Computed values

When Ag2Sc2PuS6 in C2/m is calculated with hybrid DFT (HSE06), the calculated bandgap is 1.50 eV. We ran hybrid DFT (HSE06) on MnIBr in P21/c and found that its calculated bandgap is 3.58 eV. We ran DFT (r2SCAN) on Au5As in Amm2 and found that its calculated bandgap is 0.00 eV. When Ca₃Sc₂HfAs₆ in #12 is calculated with hybrid DFT (HSE06), the calculated bandgap is 0.00 eV. When YMnCrO₆ in #163 is calculated with r²SCAN+U, the calculated bandgap is 0.43 eV. We ran hybrid DFT (HSE06) on SrLaAgGe in #216 and found that its calculated bandgap is 0.00 eV. When KSrRhCl6 in P-31c is calculated with r²SCAN+rVV10, the calculated bandgap is 2.28 eV. When KGeAsSe₃ in #11 is calculated with hybrid DFT (HSE06), the calculated bandgap is 1.11 eV. When Rb₂Hg₂UI₆ in #12 is calculated with r²SCAN+rVV10, the calculated bandgap is 0.88 eV. We ran DFT (r2SCAN) on Rh2InTe in P21/c and found that its calculated bandgap is 0.00 eV. We ran hybrid DFT (HSE06) on TaNbO₅ in #62 and found that its calculated bandgap is 3.94 eV. When Ca2Pt3GaSi4 in P-4m2 is calculated with DFT (r2SCAN), the calculated bandgap is 0.00 eV.